Calculations on SrNi5Sb3 (Cmcm) with r²SCAN yield a 3d-projected electron count per Ni site in the occupied bands of 9.0, an occupied Ni 3d band center relative to the Fermi level of -1.88 eV, a 5s-projected electron count per Sb site in the occupied bands of 1.6, an occupied Sb 5s band center relative to the Fermi level of -10.41 eV, a 5p-projected electron count per Sb site in the occupied bands of 3.9 and an occupied Sb 5p band center relative to the Fermi level of -4.07 eV.

Calculations on K3Cd2PdF9 (P-3m1) with r²SCAN yield a mean atomic volume of 16.5 Å³/atom.

With r²SCAN, we obtain for Ca3Zn (Pnma, No. 62) a CIELAB lightness L* of 87, an a* of 1, a b* (CIELAB color) of 4 and a C* of 4.

With r²SCAN, we obtain for AgCrSnSe4 (Imma, No. 74) a calculated E_g of 0.36 eV.

Calculations on SrIn2As (Amm2, No. 38) with r2SCAN+rVV10 yield an absorption cross section per particle volume (C_abs/V) for a small sphere immersed in water, 400 to 700 nm of 17 μm²/μm³ and an absorption cross section per particle volume (C_abs/V) for a small sphere immersed in water, 700 to 1350 nm of 6.5 μm²/μm³.

Calculations on Sr4In3 (R-3) with r²SCAN yield a mean atomic volume of 35.2 Å³/atom.

With r²SCAN, we obtain for WMnP2 (P63/mmc, No. 194) an absorptive part ε_2 of the interband dielectric function averaged from 800 to 2500 nm of 32.

Calculations on ZnGa5Al6 (C2/m, No. 12) with r²SCAN yield a minimum Ga–Al interatomic distance of 2.81 Å, a minimum Ga–Ga interatomic distance of 2.82 Å and a minimum Zn–Al interatomic distance of 2.82 Å.

Calculations on Ca3Pt7Si2 (R-3m, No. 166) with r²SCAN yield an absorption cross section per particle volume (C_abs/V) for a small sphere immersed in water, 400 to 700 nm of 22 μm²/μm³ and an absorption cross section per particle volume (C_abs/V) for a small sphere immersed in water, 700 to 1350 nm of 4.3 μm²/μm³.

With r2SCAN+rVV10, we obtain for Sn3AsS6 (P21/m, No. 11) a 3p-projected electron count per S site in the occupied bands of 4.5 and an occupied S 3p band center relative to the Fermi level of -3.48 eV.

With r²SCAN, we obtain for TiAgZn6 (Amm2, No. 38) a plasma frequency of 3.68 eV, a root mean square (RMS) electron velocity on the Fermi surface of 4.67 ×10⁵ m/s, a ρλ of 18.2 ×10⁻¹⁶ Ω m², a smallest principal plasma frequency of 3.12 eV, a plasma frequency along the direction where it is highest of 4.19 eV and a resistivity–mean free path product along the best axis of 14.0 ×10⁻¹⁶ Ω m².

Calculations on Hf9InSn2 (P4/mmm, No. 123) with r²SCAN yield a formation energy of -0.24 eV/atom.